When LiNd₃CuHf(SO₄)₄(TeO₃)₄ [P1] is calculated with HSE06 (remark: 4f levels left out), the computed electronic band gap is 4.24 eV.
When Li₂PdBr₄ [Cmce] is calculated with r2SCAN+rVV10, the D_calc is 4.56 g/cm^3, the energy relative to competing phases is 9 meV atom⁻¹ and the cohesive energy is 3.10 eV atom⁻¹.
When Cu₂ZnGeO₄ [P2/c] is calculated with HSE06, the magnetization M is 0.00 μB per atom.
We ran HSE06+D3 on B3AsP2 [Cmc21] and found that its computed minimum vertical gap between the valence and conduction bands is 1.66 eV, its bandgap calculated with spin–orbit coupling (SOC) is 1.62 eV, its D_calc is 3.95 g/cm^3 and its energy relative to competing phases is 13 meV atom⁻¹.
When a neutral O vacancy defect in Sr₁₃Nd₃Al₈Ta₈O₄₈ [P1] (O-rich) is calculated with r2SCAN, the formation energy E_f is 6.02 eV.
When TcAl6 [Cmcm] is calculated with r2SCAN, the formation energy from the elements is -0.28 eV atom⁻¹.
We ran r2SCAN on Cu₃ScS₃ [P6₃/mmc] and found that its D_calc is 4.77 g/cm^3, its energy relative to competing phases is 85 meV atom⁻¹, its cohesive energy is 4.37 eV atom⁻¹ and its density of states at the Fermi level is 0.40 per eV per atom.
When Ta₂Ge₃ [I4/mmm] is calculated with r2SCAN, the shear modulus is 37 GPa and the tensile modulus is 103 GPa.
We ran r2SCAN on the (10-14) surface of ThNiCu2 [R-3m] (no spin) and found that its electron work function is 3.32 eV.
We ran r2SCAN on scheelite-type TlReO₄ and found that its incompressibility is 26 GPa. As measured, TlReO4 (phase not stated) has a bulk modulus of 26 GPa.
When wurtzite BeTe is calculated with QSGW with the vertex, the vertex-corrected QSGW band gap is 3.26 eV and the minimum vertical gap Eg,dir at the vertex-corrected QSGW level is 4.16 eV. In experiments on BeTe (zinc blende, F-43m), the band gap is 2.8 eV (300 K, indirect, optical reflection) and the smallest direct gap is 4.1 eV (300 K, optical reflection).
When layered perovskite Sr₂TiO₄ is calculated with r2SCAN's harmonic phonons, the zero-point renormalization of the band gap at fixed lattice parameters (r2SCAN phonons) is -437 meV and the ΔEg(300 K) at fixed lattice parameters with r2SCAN phonons is -451 meV.
We ran r2SCAN on WTcCo₂B₂ [Pmc2₁] and found that its incompressibility is 347 GPa.
When Sr₃SnH₂ [Cmcm] (start: r²SCAN) is calculated with GW (G0W0@r2SCAN), the computed electronic band gap is 0.86 eV.
When La2RhZn [P21/m] is calculated with r2SCAN, the D_calc is 7.16 g/cm^3, the energy relative to competing phases is 20 meV atom⁻¹, the cohesive energy is 4.26 eV atom⁻¹ and the density of states at the Fermi level is 0.69 per eV per atom.
When Sr₂Si₃O₈ [P2₁/c] is calculated with r2SCAN, the D_calc is 3.43 g/cm^3, the energy relative to competing phases is 40 meV atom⁻¹ and the cohesive energy is 6.27 eV atom⁻¹.